First-principles data

At the RPBE on r²SCAN+rVV10 geometries level, a short-circuited WN(0001)/Al<sub>0.86</sub>Sc<sub>0.14</sub>N(0001)/WN(0001) capacitor with a wurtzite film and W-terminated electrodes (single-domain ordered alloy film of 8 cation planes, less abundant cation in zigzag chains, atomically sharp contacts to NiAs-type WN strained to the film) (remark: the same calculation in r2SCAN+rVV10 missed its lab check; includes any change in the interface's bonding) shows a change in the electron barrier on polarization switching (pointing away from the electrode minus toward it) of -0.73 eV.
At the spin-polarized r²SCAN+rVV10 on geometries relaxed without spin level, a shorted MIM capacitor with a wurtzite Al<sub>0.67</sub>Sc<sub>0.33</sub>N(0001) dielectric and Mo(110) electrodes (8 cation planes thick, ordered alloy with zigzag chains of the rarer cation, bcc Mo strained to fit the film, single domain, with Ti in place of the metal of the electrode's first plane at its top interface, at the bottom electrode) (remark: the same calculation in r2SCAN+rVV10 missed its lab check; an interface reacted; includes any change in the interface's bonding) shows a change in the electron barrier on polarization switching (pointing away from the electrode minus toward it) of -0.42 eV.
According to TASK on r²SCAN+rVV10 geometries, a shorted capacitor of polar (Pca21) Hf0.5Zr0.5O2 (001) between Hf(0001) electrodes (8 cation planes thick, ordered alloy, hcp Hf strained to fit the film, abrupt single-domain model, polarization counted from cubic fluorite) (remark: the same calculation in r2SCAN+rVV10 missed its lab check; the electrode is strained by up to 5.1%; includes any change in the interface's bonding) has a change in the electron barrier on polarization switching (pointing away from the electrode minus toward it) of -0.57 eV.
According to RPBE on r²SCAN+rVV10 geometries, a shorted FeCAP made of (001)-oriented Pca21 Hf<sub>0.5</sub>Zr<sub>0.5</sub>O<sub>2</sub> and Mo(110) electrodes (8 cation planes thick, ordered alloy, bcc Mo strained to fit the film, abrupt single-domain model, polarization counted from cubic fluorite, with Al in place of all the outermost cations and 1/2 O removed for each outermost cation at its top interface, at the bottom electrode) (remark: the same calculation in r2SCAN+rVV10 missed its lab check; includes any change in the interface's bonding) has a change in the electron barrier on polarization switching (pointing away from the electrode minus toward it) of -0.02 eV.
At the TASK on r²SCAN+rVV10 geometries level, a shorted FeCAP made of (001)-oriented Pca21 ZrO<sub>2</sub> and W(110) electrodes (8 cation planes thick, bcc W strained to fit the film, abrupt single-domain model, polarization counted from cubic fluorite, with 1 O added for each outermost cation at its top interface, at the top electrode) (remark: the same calculation in r2SCAN+rVV10 missed its lab check; includes any change in the interface's bonding) shows a change in the electron barrier on polarization switching (pointing away from the electrode minus toward it) of 0.73 eV.
At the PBEsol with a finer k-mesh on r²SCAN+rVV10 geometries level, a metal-ferroelectric-metal stack of (111)-oriented Pca2_1 HfO<sub>2</sub> and Pd(111) electrodes at zero bias (6 cation layers thick, fcc Pd strained to match the film, abrupt interfaces, single domain, polarization referenced to cubic fluorite) (remark: the same calculation in r2SCAN+rVV10 missed its lab check; includes any change in the interface's bonding) shows a change in the electron barrier on polarization switching (pointing away from the electrode minus toward it) of 0.15 eV.
At the LDA on r²SCAN+rVV10 geometries level, a short-circuited WN(0001)/HfO<sub>2</sub>(001)/WN(0001) capacitor with a polar Pca2_1 film and N-terminated electrodes (8 cation layers thick, NiAs-type WN strained to match the film, abrupt interfaces, single domain, polarization referenced to cubic fluorite) (remark: the same calculation in r2SCAN+rVV10 missed its lab check; the electrode is strained by up to 6.7%; an electrode reconstructed; includes any change in the interface's bonding) shows a change in the electron barrier on polarization switching (pointing away from the electrode minus toward it) of -2.93 eV.
According to PBEsol on r²SCAN+rVV10 geometries, a shorted capacitor of polar (Pca21) ZrO2 (001) between Mo(110) electrodes (8 cation planes thick, bcc Mo strained to fit the film, abrupt single-domain model, polarization counted from cubic fluorite, with 1 O removed for each outermost cation at its top interface, at the bottom electrode) (remark: the same calculation in r2SCAN+rVV10 missed its lab check; includes any change in the interface's bonding) has a change in the electron barrier on polarization switching (pointing away from the electrode minus toward it) of -0.09 eV.
According to RPBE on r²SCAN+rVV10 geometries, a (001)-oriented polar orthorhombic Hf<sub>0.5</sub>Zr<sub>0.5</sub>O<sub>2</sub> film (space group Pca2_1) between two short-circuited RuAl(110) electrodes (8 cation planes thick, ordered alloy, CsCl-type RuAl strained to fit the film, abrupt single-domain model, polarization counted from cubic fluorite, with 1 O removed for each outermost cation at its top interface, at the top electrode) (remark: the same calculation in r2SCAN+rVV10 missed its lab check; a band edge may be pinned at the Fermi level; includes any change in the interface's bonding) has a change in the electron barrier on polarization switching (pointing away from the electrode minus toward it) of 1.03 eV.
At the PBEsol on r²SCAN+rVV10 geometries level, a shorted FeCAP made of (111)-oriented Pca21 HfO<sub>2</sub> and Re(0001) electrodes (hcp rhenium constrained to the film's in-plane cell, film 6 cationic layers thick, one domain, sharp interfaces, polarization defined against the cubic fluorite parent) (remark: the same calculation in r2SCAN+rVV10 missed its lab check; includes any change in the interface's bonding) shows a change in the electron barrier on polarization switching (pointing away from the electrode minus toward it) of -0.18 eV.
According to PBEsol with a finer k-mesh on r²SCAN+rVV10 geometries, a shorted MIM capacitor with a wurtzite Al<sub>0.67</sub>Sc<sub>0.33</sub>N(0001) dielectric and Pt(111) electrodes (8 cation planes thick, ordered alloy with zigzag chains of the rarer cation, fcc Pt strained to fit the film, abrupt single-domain model, with Mo in place of the metal of the electrode's first plane at its top interface, at the top electrode) (remark: the same calculation in r2SCAN+rVV10 missed its lab check; an electrode reconstructed; includes any change in the interface's bonding) has a change in the electron barrier on polarization switching (pointing away from the electrode minus toward it) of -0.62 eV.
At the PBEsol on r²SCAN+rVV10 geometries level, a shorted MIM capacitor with a wurtzite Ga<sub>0.67</sub>Sc<sub>0.33</sub>N(0001) dielectric and Au(111) electrodes (MFM stack with abrupt interfaces, single-domain FE of 8 cation layers, lower-fraction cation in ordered zigzag chains, FCC gold strained to the FE lattice) (remark: the same calculation in r2SCAN+rVV10 missed its lab check; includes any change in the interface's bonding) shows a change in the electron barrier on polarization switching (pointing away from the electrode minus toward it) of 0.49 eV.